- PdPt3Si4 in Pm: GGA-PBEsol volume 15 A^3/atom
- Ta2SnTe3S3 in #8: optPBE-vdW volume 26 A^3/atom
- MgInCoCl6 in P312: r²SCAN volume 25 A^3/atom
- V7Co in I4/mmm: r²SCAN volume 13 A^3/atom